Calculated properties

With PBEsol ΔSCF on r2SCAN+rVV10 geometries, we obtain for a C atom (in C7H9O2Si; bonded to H and 2 C; one of 5 alike) of the adsorbed product of the step O-SiPh(OMe)2* + H2O → O-SiPh(OH)(OMe)* + MeOH (earlier: SiPh(OMe)3 binds at O-H and loses OMe as MeOH) on α-cristobalite SiO2(101) with 4.9 single silanols per nm² (coverage 0.61 per nm²) (remark: not checked against measurements; the product may have lower forms) a core-level C 1s binding-energy shift (relative to C bonded to H and 2 C in gaseous SiPh(OMe)3, 1.39 and 1.40 Å from its heavy neighbours) of 0.13 eV.